According to rev-vdW-DF2 on r2SCAN+rVV10 geometries, the reaction Si-CH3 + HCl → Si-Cl + CH4 of one molecule with one Si-CH3 bond in methyl-terminated OSG (SiCOH) with Me/Si = 1.0 (Si<sub>22</sub>C<sub>22</sub>O<sub>33</sub>H<sub>66</sub> cell) (site selected as typical, Si–C distance 1.84 Å, first shell of 3 O and 1 C for the attacked Si, 3 H and 1 Si for the leaving C, Si–C–neighbor angles 109°, 112°, 112°) (remark: not checked against measurements; the glass is a bond-switching model) has an encounter complex energy relative to the infinitely separated molecule and glass of -0.49 eV.
According to B2GP-PLYP-D3(BJ)//ωB97X-D3(BJ), the gas-phase DEA reaction PtBr<sub>2</sub> + e⁻ → PtBr⁻ + Br (remark: not checked against measurements) has a 0 K thermochemical limit for the reaction of 0.69 eV.
According to harmonic transition-state theory on optB88-vdW//rev-vdW-DF2, the reaction ring-C6* → chain-C6* on Si-terminated tetragonal WSi2(112) (chain-C6: a chain of bare carbon atoms, ring-C6: a ring of bare carbon atoms) (remark: the same calculation in rev-vdW-DF2 missed its lab check on barriers) has a log10 of the reverse rate coefficient in s⁻¹ at 300 °C of -11.6.
According to HSE06+D3(BJ)//r2SCAN+rVV10, a single manganese adatom on the hydrogen-terminated (111) surface of silicon (one hydrogen atom per top-layer atom) (remark: the same calculation in r2SCAN+rVV10 missed its lab check on metal adatoms; the adatom is metastable, as it's lower once it enters or rearranges the surface; D3's coefficients switch near this geometry) has an adatom adsorption energy E<sub>ads</sub> (gas-phase atom as zero, negative if bound) of 0.041 eV.
According to r2SCAN+rVV10, the reaction N-SiCl3* + NH3 → N-SiCl2(NH2)* + HCl (co-reactant's ligand exchange; following N-H* + SiCl4 → N-SiCl3* + HCl; the grafted Si is bonded to one NH of the surface) on β-Si<sub>3</sub>N<sub>4</sub>(0001) terminated with 6.0 NH<sub>2</sub> and 6.0 NH groups per nm² (surface supercell of 1.50 nm²) (remark: not checked against measurements) has an E<sub>ads</sub> of the unreacted molecule (negative = bound) of -0.36 eV, a net reaction energy including product desorption, from separated reactants to separated products of 0.29 eV, a reaction energy from separated reactants to adsorbed products, before desorption of -0.85 eV and a desorption energy of the gaseous product of 1.14 eV.
According to r2SCAN+rVV10, a shorted capacitor of polar (Pca21) Hf0.5Zr0.5O2 (001) between W(110) electrodes (8 cation planes thick, ordered alloy, bcc W strained to fit the film, abrupt single-domain model, polarization counted from cubic fluorite, with La in place of all the outermost cations and 1/2 O removed for each outermost cation at its top interface, polarized away from the top interface, at the interface that the polarization points toward) (remark: not checked against measurements) has an interplanar distance from the film's interfacial cation layer to the nearest electrode plane of 2.57 angstrom, a vertical buckling in the electrode's terminating layer at the interface of 0.34 angstrom, a Q<sub>Bader</sub>/A of the electrode's nearer half of 0.01 e/nm², a mean QTAIM charge of the outermost O atoms in the film of -1.26 e and a furthest extent of the film's oxygen beyond its last cation layer towards the electrode of 0.92 angstrom.
At the RPBE level, a single Cu adatom on one layer of pseudomorphic Co on Cu(100) (remark: not checked against measurements; the added element's arrangement is assumed) shows a lowest hopping diffusion barrier of 0.497 eV and an activation energy for adatom exchange with a surface atom of 0.336 eV.
At the r2SCAN + Landauer transport level, Mg at the Σ5 (210)[001] symmetric tilt boundary in body-centred cubic Mo (replacing Mo, 1.13 solute atoms per nm²) (remark: this method missed its lab check on pure metals' clean boundaries; may not be converged) shows a ΔRA relative to the clean boundary of 0.050 fΩ m², an area-normalized resistance of 0.996 fΩ m², a mean reflection coefficient for electrons of 54.7 % and an area-normalized Landauer conductance of 0.5492 ×10¹⁵ S/m².
At the transition-state theory on rev-vdW-DF2//r2SCAN+rVV10 (no better than guessing on published processes) level, the initial uptake of bis(2,4-dimethylpentadienyl)ruthenium after the inhibitor acetic acid (100 Pa; a layer with a one-molecule gap in each cell wherever it stays) on bare Ru(0001) vs. a-SiO<sub>2</sub> (4.1 OH/nm²) (precursor pressure at the surface 10 Pa) (remark: this method missed its lab check on sticking probabilities; first steps on ideal surfaces, not a film's selectivity; one patch of a glass that a learned potential made; the slab has a lower form; this approach missed its lab check on selectivity; uptake on Ru(0001) is rough; uptake on SiO2 may be too low) shows a log10 of the uptake rate ratio of Ru(0001) to SiO<sub>2</sub> at 150 °C of -1.2.
At the DFT-HSE06 level, a Pd interstitial in bixbyite yttrium oxide (remark: a lower state may be missing; less sure for a partly filled d or f shell; the host's gap may be too narrow; this method missed its lab check) shows a trap level E<sub>t</sub> − E<sub>v</sub> (1+/0) of 2.89 eV, a trap depth E<sub>c</sub> − E<sub>t</sub> (1+/0) of 2.76 eV, a trap level E<sub>t</sub> − E<sub>v</sub> (0/2-) of 4.87 eV and a trap depth E<sub>c</sub> − E<sub>t</sub> (0/2-) of 0.78 eV.
According to CCSD(T)//ωB97X-D3(BJ), the gas-phase dissociative electron attachment e⁻ + IrF(CO) → Ir(CO)⁻ + F (remark: not checked against measurements; includes a large, rough spin-orbit shift) has a 0 K thermochemical limit for the reaction of 2.65 eV.
According to binary-encounter-Bethe (BEB) theory on Hartree-Fock orbitals with an ωB97M-V threshold, gaseous SnF2Br (name: bromodifluorotin) (remark: not checked against measurements) has a total electron-impact ionization cross section at the peak of 8.41 Å² and an electron energy at which the ionization cross section peaks of 80 eV.
At the binary-encounter-Bethe (BEB) theory on Hartree-Fock orbitals with an ωB97M-V threshold level, gaseous Mn(MeCp)(CO)3 (name: tricarbonyl(methylcyclopentadienyl)manganese) (remark: not checked against measurements; its ionization threshold is unsure; Hartree-Fock's electronic state may differ from DFT's) shows an electron-impact total ionization cross section (TICS) at 50 eV of 21.1 Å², an electron-impact total ionization cross section (TICS) at 70 eV of 23.3 Å², an electron-impact total ionization cross section (TICS) at 100 eV of 23.5 Å², an electron-impact total ionization cross section (TICS) at 200 eV of 19.8 Å², an electron-impact total ionization cross section (TICS) at 500 eV of 12.2 Å² and an electron-impact total ionization cross section (TICS) at 1000 eV of 7.57 Å².
According to DFT-HSE06, CaAl2Si2 (space group P-3m1) (r2SCAN structure) (remark: its Fermi surface is small, so slight doping could change this greatly) has an areal ballistic conductance for transport normal to the (0001) plane of 0.0180 ×10¹⁵ S/m², an areal ballistic conductance for transport normal to the (10-10) plane of 0.0320 ×10¹⁵ S/m², an areal ballistic conductance for transport normal to the (11-20) plane of 0.0324 ×10¹⁵ S/m² and an areal ballistic conductance for transport normal to the (10-11) plane of 0.0300 ×10¹⁵ S/m².
At the r2SCAN with spin–orbit coupling + Boltzmann transport with a constant mean free path level, BaIrIn2 (space group Cmcm) (r2SCAN structure, axes a < c < b) (remark: the same calculation in r2SCAN missed its lab check; so anisotropic that a polycrystal's value can lie far from the mean) shows an apparent carrier conc. n<sub>Hall</sub> at 295 K (from magnitude of avg. R<sub>H</sub>) of 3.02 ×10²² cm⁻³ and a Hall mobility per nanometre of carrier mean free path (T = 295 K) of 0.900 cm²/(V s).
According to r2SCAN+rVV10, a substrate-free ZrO<sub>2</sub> film 5 cation layers thick, cut parallel to the (111) plane of the monoclinic P21/c crystal (NH groups replacing surface oxygen one for one, 4 per 49 Å² on each face) (remark: not checked against measurements) has a cation-plane spacing d(1–2), numbered from the outermost plane, mean of top and bottom of 2.805 angstrom and a cation-plane spacing d(2–3), numbered from the outermost plane, mean of top and bottom of 2.840 angstrom.